Calculated properties

## β-Si3N4(0001) with 6.0 OH and 6.0 NH per nm², reaction N-H* + Mo(C6H6)2 → N-Mo(C6H6)(C6H6·H)*, 1.50 nm² cell
HSE06-D3(BJ)//r2SCAN+rVV10 results
remark: not checked against measurements; a structure isn't fully relaxed; the path runs on past a lower product; the path was followed in a higher electronic state; the slab has a lower form
ΔE_rxn (separated reactants → adsorbed products): 1.57 eV

## gas-phase reaction CH3CHCHC(CH3)O → CH3C(O)CHCHCH2 + H
RPBE//PBE0-D3(BJ) results
remark: not checked against measurements
ΔrH(298 K): 322.9 kJ mol⁻¹

## pre-reaction complex in the gas-phase reaction of CH3C(O)OH with cyclo[NHSiH2NHSiH2] to give CH3C(O)OSiH2NHSiH2NH2, singlet; second reactant: a molecular model of a silazane ring of two Si; surface modeled: silicon nitride
PBE0-D3(BJ)//ωB97X-D3(BJ) results
remark: not checked against measurements; a structure keeps a stray imaginary mode
H − H(separated reactants) at 298 K: -36.4 kJ mol⁻¹

## the aqueous cleavage of the In-O bond of [In(OH)3-OSi(OH)3]⁻ (a cluster model of a silicate of In) by water, 3 further explicit waters, in pure water, hydrolysis
B3LYP-D4/C-PCM results
remark: this method missed its lab check; the metal has fewer neighbors than in many solids, so may react far more easily than its film; the metal may hold too few waters; ωB97M-V's barriers on metals are below measured ones; forms with a further bridge, which can be much lower, were left out
Gibbs free energy increase at 25 °C between the two points that define the ωB97M-V barrier: 19.4 kJ mol⁻¹